[harmonic transition-state theory on RPBE//rev-vdW-DF2] reaction Ir(MeCp)(chd)* → Ir(cyclo[CH2CHCHCHCHCH])(MeCp)* + H* on Ir(111) precovered with 5.6 CO per nm², 1.61 nm² cell, chd: 1,3-cyclohexadiene (remark: any barrier to entering the layer is left out; may be too fast, as any rise to the separated fragments isn't counted): log10 γ (reaction probability per gas-phase collision with the surface, no blocking by the layer, 300 °C) = -11.5